Computed values

When Hf4Ir4Co4ZnIn3 (No. 215) is calculated with PET-OMat-S (machine-learned potential), the polycrystalline transverse sound velocity is 2.057 km s⁻¹ and the Debye temperature from elastic constants is 272.9 K.